At the transition-state theory on rev-vdW-DF2//r²SCAN+rVV10 level, bis(acetylacetonato)dioxomolybdenum adsorbed on bare platinum(111) (surface cell area 1.67 nm², p = 10 Pa) (remark: this method missed its lab check on desorption; its electronic state is in doubt) shows a base-10 logarithm of the equilibrium fractional coverage of the intact adsorbate at 250 °C, without reactions of -2.5. According to transition-state theory on r²SCAN+rVV10, (cyclopentadienyl)tris(dimethylamido)hafnium adsorbed on a full inhibitor layer of butyltrihydroxysilane (bound by Si(nBu)(OH)3 → SiC4H11O3* + ½ H2; 5.4 per nm²) on bare W(110) (1.48 nm² cell, gas at 10 Pa) (remark: not checked against measurements; with estimated vibrations) has a base-10 logarithm of the equilibrium fractional coverage of the intact adsorbate at 250 °C, without reactions of -10.8.